First-principles data

Ta3VZr4C4N4 (space group P3m1), Bi substituting for Ta, 1 in 6 | PBE | density of states within about 0.4 eV of the Fermi energy: 0.532 states/eV per atom